Computed values

Within r²SCAN, a Ga atom (bonded to 4 O; 2.66 Å from the defect) at an O vacancy holding two H (charge 0; as two H on metals; the missing O was bonded to 1 Ga and 3 Zn; nearest metals Zn at 1.6 Å, Ga at 2.0 Å, Zn at 2.2 Å, Zn at 2.3 Å and Ga at 3.3 Å) in amorphous gallium zinc oxide with an atomic Ga:Zn ratio of 1:5 (remark: such values missed their lab check; a learned potential made the glass) is found to have a gallium-71 quadrupolar coupling C_Q of 14.8 MHz and a η (EFG) of 0.23.

A Ga atom (bonded to 5 O; 2.55 Å from the defect) at an O vacancy holding two H (charge +2; as one H on metal and a hydroxyl; the missing O was bonded to 3 Ga; nearest metals Ga at 1.8 Å, Ga at 1.8 Å, Ga at 2.5 Å, Ga at 3.3 Å and Ga at 3.4 Å) in amorphous gallium zinc oxide with an atomic Ga:Zn ratio of 5:1 was studied in LAK on r2SCAN geometries (remark: such values missed their lab check; a learned potential made the glass), where its gallium-71 quadrupolar coupling C_Q equals 9.1 MHz.

Within LAK on r2SCAN geometries, a Ga atom (bonded to 4 O; 3.91 Å from the defect) at an O vacancy holding one H (charge +1; as H on metal; the missing O was bonded to 2 Ga and 2 Zn; nearest metals Zn at 1.9 Å, Ga at 1.9 Å, Zn at 2.4 Å, Ga at 2.4 Å and Zn at 3.4 Å) in amorphous gallium zinc oxide with an atomic Ga:Zn ratio of 2:1 (remark: such values missed their lab check; a learned potential made the glass) is found to have a gallium-71 quadrupolar coupling C_Q of 23.7 MHz.

A Ga atom (bonded to 4 O at 1.79 to 1.91 Å) in amorphous In-Ga oxide (In:Ga = 1:2) (defect-free, quenched sample 4) was studied in HSE06 on r2SCAN geometries (remark: such values missed their lab check; a learned potential made the glass), where its gallium-71 quadrupolar coupling C_Q equals 15.8 MHz.

A Ga atom (bonded to 5 O at 1.88 to 1.99 Å) in amorphous InGaZnO_x (In/Ga/Zn molar ratio 1/4/1) (melt-quench model no. 8, without defects) was studied in r²SCAN (remark: such values missed their lab check; a learned potential made the glass), where its gallium-71 quadrupolar coupling C_Q equals 13.3 MHz and its η (EFG) equals 0.27.

Within HSE06 on r2SCAN geometries, a Ga atom (bonded to 4 O; 3.23 Å from the defect) at interstitial H (charge -1; as a hydroxyl; nearest metals Zn at 2.4 Å, Zn at 2.5 Å, Zn at 2.6 Å, Zn at 2.6 Å and Ga at 3.2 Å) in amorphous gallium zinc oxide with an atomic Ga:Zn ratio of 1:2 (remark: such values missed their lab check; a learned potential made the glass; metals trap two of the electrons, and in HSE06 such forms are almost never as stable as charge +1; includes a lasting rearrangement of the glass; the sign means little, as η is near 1) is found to have a gallium-71 quadrupolar coupling C_Q of -12.7 MHz.

Within r²SCAN, a Ga atom (bonded to 4 O at 1.84 to 1.89 Å) in amorphous In-Ga-Zn oxide (In:Ga:Zn = 2:1:2) (defect-free, quenched sample 5) (remark: such values missed their lab check; a learned potential made the glass) is found to have a gallium-71 quadrupolar coupling C_Q of 27.0 MHz and a η (EFG) of 0.04.

A Ga atom (bonded to 4 O; 3.97 Å from the defect) at an O vacancy (charge 0; the missing O was bonded to 1 In and 2 Ga; nearest metals Ga at 1.6 Å, In at 1.9 Å, Ga at 2.4 Å, Zn at 2.8 Å and In at 3.6 Å) in amorphous InGaZnO_x (In/Ga/Zn molar ratio 1/2/1) was studied in r²SCAN (remark: such values missed their lab check; a learned potential made the glass), where its gallium-71 quadrupolar coupling C_Q equals -17.8 MHz and its η (EFG) equals 0.69.

Within r²SCAN, a Ga atom (bonded to 4 O; 3.39 Å from the defect) at an O vacancy holding one H (charge +1; as H on metal; the missing O was bonded to 1 In and 2 Ga; nearest metals Ga at 2.0 Å, In at 2.1 Å, Ga at 3.0 Å, Ga at 3.1 Å and Ga at 3.6 Å) in amorphous indium gallium oxide with an atomic In:Ga ratio of 1:5 (remark: such values missed their lab check; a learned potential made the glass) is found to have a gallium-71 quadrupolar coupling C_Q of 22.3 MHz and a η (EFG) of 0.79.

A Ga atom (bonded to 4 O; 3.21 Å from the defect) at an O vacancy holding one H (charge +1; as H on metal; the missing O was bonded to 1 In, 1 Ga and 1 Zn; nearest metals Ga at 1.8 Å, Zn at 1.9 Å, In at 2.3 Å, Ga at 3.2 Å and Ga at 3.5 Å) in amorphous InGaZnO_x (In/Ga/Zn molar ratio 3/2/1) was studied in r²SCAN (remark: such values missed their lab check; a learned potential made the glass; the sign means little, as η is near 1), where its gallium-71 quadrupolar coupling C_Q equals 18.4 MHz and its η (EFG) equals 0.93.

A Ga atom (bonded to 4 O at 1.83 to 1.86 Å) in amorphous Ga2O3 (melt-quench model no. 7, without defects) was studied in r²SCAN (remark: such values missed their lab check; a learned potential made the glass), where its gallium-71 quadrupolar coupling C_Q equals 14.8 MHz and its η (EFG) equals 0.78.

Within HSE06 on r2SCAN geometries, a Ga atom (bonded to 4 O at 1.83 to 1.89 Å) (the 2nd highest in coupling of 3 such) in amorphous Ga-Zn oxide (Ga:Zn = 1:1) (defect-free, quenched sample 7) (remark: such values missed their lab check; a learned potential made the glass) is found to have a gallium-71 quadrupolar coupling C_Q of 15.5 MHz.

A Ga atom (bonded to 4 O; 2.87 Å from the defect) at interstitial H (charge +1; as a hydroxyl; nearest metals Ga at 2.4 Å, In at 2.6 Å, Zn at 2.7 Å, Ga at 2.9 Å and Zn at 3.4 Å) in underdense amorphous InGaZnO4 of density 5.24 g/cm³ was studied in HSE06 on r2SCAN geometries (remark: such values missed their lab check; a learned potential made the glass), where its gallium-71 quadrupolar coupling C_Q equals -19.3 MHz.

A Ga atom (bonded to 5 O; 3.37 Å from the defect) at an O vacancy holding one H (charge +1; as H on metal; the missing O was bonded to 2 In and 2 Ga; nearest metals Ga at 1.6 Å, In at 2.2 Å, In at 2.3 Å, Ga at 2.6 Å and Ga at 3.6 Å) in amorphous indium gallium oxide with an atomic In:Ga ratio of 1:1 was studied in r²SCAN (remark: such values missed their lab check; a learned potential made the glass), where its gallium-71 quadrupolar coupling C_Q equals -17.9 MHz and its η (EFG) equals 0.78.

Within r²SCAN, a Ga atom (bonded to 4 O; 3.08 Å from the defect) at an O vacancy holding one H (charge -1; as H on metal; the missing O was bonded to 1 In, 2 Ga and 1 Zn; nearest metals In at 1.6 Å, Ga at 2.0 Å, Ga at 2.1 Å, Zn at 2.7 Å and Ga at 3.5 Å) in amorphous InGaZnO_x (In/Ga/Zn molar ratio 2/3/1) (remark: such values missed their lab check; a learned potential made the glass; it may ionize in a larger cell; metals trap two of the electrons, and in HSE06 such forms are almost never as stable as charge +1) is found to have a gallium-71 quadrupolar coupling C_Q of -13.6 MHz and a η (EFG) of 0.61.

A Ga atom (neighbours O at 1.81, 1.82 and 1.89 Å; H at 1.65 Å; nearest metal In at 3.30 Å; 1.65 Å from the defect) at an O vacancy holding two H (charge 0; as two H on metals; the missing O was bonded to 2 In and 1 Ga; nearest metals Ga at 1.9 Å, In at 2.0 Å, In at 2.1 Å, In at 3.4 Å and In at 3.8 Å) in amorphous indium gallium oxide with an atomic In:Ga ratio of 2:1 was studied in LAK on r2SCAN geometries (remark: such values missed their lab check; a learned potential made the glass; the structure isn't a minimum in HSE06; includes a lasting rearrangement of the glass), where its gallium-71 quadrupolar coupling C_Q equals 14.1 MHz and its η (EFG) equals 0.65.

A Ga atom (bonded to 4 O; 3.99 Å from the defect) at an O vacancy (charge +2; the missing O was bonded to 3 In and 1 Zn; nearest metals Zn at 2.1 Å, In at 2.2 Å, In at 2.4 Å, In at 2.6 Å and In at 3.5 Å) in amorphous In-Ga-Zn oxide (In:Ga:Zn = 2:1:3) was studied in HSE06 on r2SCAN geometries (remark: such values missed their lab check; a learned potential made the glass; includes a lasting rearrangement of the glass), where its gallium-71 quadrupolar coupling C_Q equals 28.2 MHz.